Simulation summary

Q: What does RPBE//rev-vdW-DF2 give for H2O* + Cl* -> HCl* + OH* on Al/Ru-terminated RuAl (110)?
A: The activation barrier from reactants adsorbed at infinite separation is 1.06 eV.

Task: estimate the r²SCAN+rVV10//rev-vdW-DF2 result for the reaction Sc(MeCp)2* + H* → Sc(MeCp)* + MeCpH* on Sc/Si-terminated ScSi(010) (axes c < a < b) (MeCpH: 1-methylcyclopentadiene) (remark: the same calculation in rev-vdW-DF2 missed its lab check; the saddle is only one stage's, and another may be higher; DFT didn't follow the whole path).
Answer: activation barrier from reactants adsorbed at infinite separation 2.50 eV

Task: estimate the rev-vdW-DF2 result for the reaction Al(N(CH3)2)3* + Ni(tmeda)Cl2* → Al(N(CH3)2)3Cl* + Ni(tmeda)Cl* on Al-terminated Ni2Al3(10-11) (tmeda: tetramethylethylenediamine) (remark: this method missed its lab check; only an estimate, as no saddle converged).
Answer: activation barrier from reactants adsorbed at infinite separation 4.39 eV

Q: What does optB88-vdW//rev-vdW-DF2 give for the reaction Ir(MeCp)(cod)* + O* → Ir(MeCp)* + cyclo[CH(O)CH2CH2CHCHCH2CH2CH]* on Ir(100) (cod: 1,5-cyclooctadiene) (remark: the same calculation in rev-vdW-DF2 missed its lab check; the path may rise further; only an estimate, as no saddle converged; further bonds break past the saddle)?
A: The activation barrier from reactants adsorbed at infinite separation is 2.12 eV.

Task: estimate the rev-vdW-DF2 result for the step CH3OH* + F* → CH3O* + HF* on Ru(0001) with a preadsorbed F coverage of 11.8 nm⁻² (simulation cell of 1.02 nm² in the surface plane) (remark: this method missed its lab check on clean surfaces' barriers; only an estimate, as no saddle converged).
Answer: activation barrier from reactants adsorbed at infinite separation 0.99 eV

Task: estimate the optB88-vdW//rev-vdW-DF2 result for the reaction CH2CH(O)CCH* + O* → CHCCH(CH)O* + OH* on Rh(100) (remark: the same calculation in rev-vdW-DF2 missed its lab check).
Answer: activation barrier from reactants adsorbed at infinite separation 1.14 eV

Task: estimate the r²SCAN+rVV10//rev-vdW-DF2 result for adsorbed MoO(OH)Br2 + adsorbed H → adsorbed MoOBr2 + adsorbed H2O on Si-terminated Mo5Si3(110) (remark: the same calculation in rev-vdW-DF2 missed its lab check; only an estimate, as no saddle converged).
Answer: activation barrier from reactants adsorbed at infinite separation 1.93 eV

Task: estimate the optB88-vdW//rev-vdW-DF2 result for the reaction AlCl* + H* → Al* + HCl* on Al/Cu-terminated θ-CuAl2(101) (remark: the same calculation in rev-vdW-DF2 missed its lab check).
Answer: activation barrier from reactants adsorbed at infinite separation 1.75 eV

Task: estimate the r²SCAN+rVV10//rev-vdW-DF2 result for the reaction Ni(tmeda)Cl* + AlH3Cl* → NiH(tmeda)Cl* + AlH2Cl* on Al-terminated NiAl(100) (tmeda: tetramethylethylenediamine) (remark: the same calculation in rev-vdW-DF2 missed its lab check).
Answer: activation barrier from reactants adsorbed at infinite separation 0.03 eV

Task: estimate the optB88-vdW//rev-vdW-DF2 result for the reaction MoCl4* + SiCl3* → MoCl3* + SiCl4* on Mo/Si-terminated tetragonal MoSi2(110) (remark: the same calculation in rev-vdW-DF2 missed its lab check).
Answer: activation barrier from reactants adsorbed at infinite separation 0.96 eV

Task: estimate the optB88-vdW//rev-vdW-DF2 result for the step MoO2Br2* + H* → MoO2Br* + HBr* on Mo(321) with a preadsorbed H coverage of 10.8 nm⁻² (simulation cell of 1.11 nm² in the surface plane) (remark: the same calculation in rev-vdW-DF2 missed its lab check on clean surfaces' barriers; it may split as it lands; a ligand has nearly left the adsorbed molecule; the layer rearranges into a higher form than its reference, and a lower one may exist; close to its periodic image, so may depend on the cell's size; the path's real top is probably higher; only an estimate, as no saddle converged).
Answer: activation barrier from reactants adsorbed at infinite separation 2.05 eV

Q: What does rev-vdW-DF2 give for the reaction TiCp2* + H* → Ti(Cp)* + CpH* on Si/Ti-terminated Ti5Si3(0001) (remark: this method missed its lab check; the program warned about an electronic state; the saddle is only one stage's, and another may be higher; a much lower path may exist; DFT didn't follow the whole path)?
A: The activation barrier from reactants adsorbed at infinite separation is 2.11 eV.

Task: estimate the optB88-vdW//rev-vdW-DF2 result for the reaction Ti(N(CH3)2)2Cl2* + H* → Ti(N(CH3)2)2Cl* + HCl* on Al-terminated Al3Ti(110) precovered with 17.1 H per nm² (simulation cell of 1.4 nm² in the surface plane) (remark: the same calculation in rev-vdW-DF2 missed its lab check on clean surfaces' barriers; the layer rearranges into a higher form than its reference, and a lower one may exist; the search may have missed a lower arrangement of the layer; only an estimate, as no saddle converged).
Answer: activation barrier from reactants adsorbed at infinite separation 2.37 eV and transition-state destabilization relative to the clean surface, both energies referenced to the gas (positive = less stable) 1.28 eV

Q: What does rev-vdW-DF2 give for the reaction TiCpCl3* + SiH3* → TiCpCl2* + SiH3Cl* on Si-terminated C49-TiSi2(021) (axes a < c < b) (remark: this method missed its lab check; an adsorbed state has a lower form, perhaps behind a barrier; a lower minimum lies just before the saddle; only an estimate, as no saddle converged)?
A: The activation barrier from reactants adsorbed at infinite separation is 1.26 eV.

Q: What does rev-vdW-DF2 give for the reaction ZrF4* + SiH3* → ZrF3* + SiH3F* on ZrSi2(021) with Si termination (axis convention c < a < b) (remark: this method missed its lab check; the saddle is only one stage's, and another may be higher; DFT didn't follow the whole path)?
A: The activation barrier from reactants adsorbed at infinite separation is 1.36 eV.

Task: estimate the RPBE//rev-vdW-DF2 result for the reaction Al(CH3)3* + CuI* → Al(CH3)3I* + Cu* on Al/Cu-terminated η2-CuAl(001) (axes b < c < a) (remark: further bonds break past the saddle).
Answer: activation barrier from reactants adsorbed at infinite separation 1.53 eV

Task: estimate the r²SCAN+rVV10//rev-vdW-DF2 result for the reaction Cu(P(CH3)3)(acac)* + O* → Cu(P(CH3)3)* + CH3C(O)2CHC(CH3)O* on Cu(111) (acac: acetylacetonate) (remark: the same calculation in rev-vdW-DF2 missed its lab check; the saddle is only one stage's, and another may be higher; DFT didn't follow the whole path).
Answer: activation barrier from reactants adsorbed at infinite separation 0.72 eV

Q: What does r²SCAN+rVV10//rev-vdW-DF2 give for the surface step Si2H6* + Br* → SiH3SiH2* + HBr* on the Si-terminated TaSi2(10-12) surface carrying 7.9 preadsorbed Br per nm² (simulation cell of 1.53 nm² in the surface plane) (remark: the same calculation in rev-vdW-DF2 missed its lab check on clean surfaces' barriers; the surface itself rearranges; it may split as it lands; the layer rearranges into a higher form than its reference, and a lower one may exist; an adsorbed state may be short-lived; the layer has a lower arrangement that the search missed; the barrier may be too high, as the path starts above the reactants' lowest state; may include a further rebuilding of the surface)?
A: The activation barrier from reactants adsorbed at infinite separation is 1.93 eV.

Q: What does rev-vdW-DF2 give for the reaction HCl* + O* → OH* + Cl* on Si-terminated PtSi(011) (axes b < a < c) (remark: this method missed its lab check; the surface itself rearranges)?
A: The activation barrier from reactants adsorbed at infinite separation is 0.32 eV.

Q: What does RPBE//rev-vdW-DF2 give for the surface reaction Pt(CH2CHCH2)2* + O* ⟶ Pt(CH2CHCH2)(CH2CCH2)* + OH* on the Pt(111) slab?
A: The activation barrier from reactants adsorbed at infinite separation is 1.27 eV.

Task: estimate the optB88-vdW//rev-vdW-DF2 result for reaction of adsorbed Ni(acac)2 with adsorbed O to Ni(acac)* + CH3C(O)2CHC(CH3)O* on Ni(111) (acac: acetylacetonate) (remark: the same calculation in rev-vdW-DF2 missed its lab check).
Answer: activation barrier from reactants adsorbed at infinite separation 1.67 eV

Task: estimate the optB88-vdW//rev-vdW-DF2 result for the reaction Ni(CH2CHCH2)2* + H* → Ni(CH2CHCH2)* + CH3CHCH2* on Ni/Si-terminated NiSi(010) (axes b < a < c) (remark: the same calculation in rev-vdW-DF2 missed its lab check; a much lower path may exist; only an estimate, as no saddle converged).
Answer: activation barrier from reactants adsorbed at infinite separation 2.07 eV